Simulation summary

Compound; Case; Theory; Remark; Average length of the bonds undergoing the stretching vibration [Å]
Si(110) with each topmost Si atom capped by a single H; "band of the Si-H stretch of SiH bonded to three Si (the lower in wavenumber of 2 such; one mode per cell) at the reacting site after the step Si-H* + SiMe3(NMe2) → Si-SiMe3* + HNMe2, 1.3 nm² cell"; rev-vdW-DF2; the product may have lower forms; 1.504
SiO₂(101) (α-cristobalite, 4.9 single silanols/nm²); band of the symmetric Mo-Cl stretch of Cl bonded to Mo (one mode per cell) at the reacting site before the step O-MoCl4* + NH3 → O-MoCl3(NH2)* + HCl (earlier: MoCl5 binds at O-H and loses Cl as HCl), 1.6 nm² cell; rev-vdW-DF2; -; 2.260